Simulation summary

Calculations on orthorhombic CaH4C4O6 (C222_1) with r2SCAN yield a static dielectric constant of 5.5.
With r2SCAN with spin–orbit coupling, we obtain for holes in monoclinic Li2 P2 S6 (C2/m) a peak τ-scaled power factor σS²/τ at room temperature of 15 ×10¹⁰ W/(m K² s), a peak τ-scaled power factor σS²/τ at 600 K of 35 ×10¹⁰ W/(m K² s) and a peak τ-scaled power factor σS²/τ at 900 K of 46 ×10¹⁰ W/(m K² s).
Calculations on NaZn(CO3)(OH) (Pc) with r2SCAN (remark: signs depend on the cell's orientation) yield a Pockels tensor component r23 (electronic part) of 1.05 pm/V, a Pockels tensor component r42 (electronic part) of 1.02 pm/V, a Pockels tensor component r33 (electronic part) of -0.74 pm/V, a Pockels tensor component r62 (electronic part) of 0.06 pm/V, a Pockels tensor component r21 (electronic part) of 0.04 pm/V and a Pockels tensor component r13 (electronic part) of 0.01 pm/V.
Calculations on rhombohedral Na3VO4·3H2O (R3) with r2SCAN (remark: signs depend on the cell's orientation) yield a piezoelectric stress constant (e11) of -0.14 C/m², a piezoelectric stress constant (e14) of 0.03 C/m², a piezoelectric stress constant (e15) of -0.30 C/m², a piezoelectric stress constant (e22) of -0.27 C/m², a piezoelectric stress constant (e31) of -0.36 C/m² and a piezoelectric stress constant (e33) of -0.44 C/m².